{"formula": "Al6 As4 P1 Sb1", "sg": "No. 156", "xc": "PBEsol", "lowest optical phonon frequency at Γ (imaginary shown as negative) [cm-1]": 37.99}
{"formula": "Be1 S2 Se2 Zn3", "sg": "No. 38", "xc": "PBEsol", "calculated band gap [eV]": 1.99}
{"formula": "ordered Ga0.5Al0.5BN2", "sg": "No. 6", "case": "under biaxial strain of -1.5% in the (010) plane", "xc": "LAK", "energy difference ΔE with respect to the unstrained lattice [meV per atom]": 8.916, "average of the two in-plane principal stresses (tension taken as positive) [GPa]": -10.62}
{"formula": "BaMgAg2V2O8", "sg": "P-3", "xc": "HSE12s", "lowest optical phonon frequency at Γ (imaginary shown as negative) [cm-1]": 44.64}
{"formula": "Cd1 Sb2", "sg": "No. 98", "xc": "r2SCAN", "bulk modulus B [GPa]": 34}
{"formula": "Mn1 N2 Ni5 Sn2", "sg": "No. 139", "xc": "SevenNet-l3i5 (machine-learned potential)", "remark": "doubtful: the cell and its end members may not have kept one structure", "enthalpy of mixing ΔH_mix from the Pm-3m end members Mn3SnN and Ni3SnN [meV per atom]": -24.50}
{"formula": "ordered K0.5Na1.5PtH2", "sg": "No. 115", "xc": "r2SCAN", "crystal density [g cm⁻³]": 4.506, "nearest-neighbor distance averaged over all atoms [Å]": 1.997, "unit-cell parameter a [Å]": 5.011, "cell parameter along the c axis [Å]": 7.370, "average nearest-neighbor distance at the 4-coordinate Na site [Å]": 2.513}
{"formula": "Cu1 S3 Sc1 Sn1", "sg": "No. 11", "case": "same cell size and shape as YCuSnS3", "xc": "HSEsol", "calculated Eg (direct) [eV]": 2.029}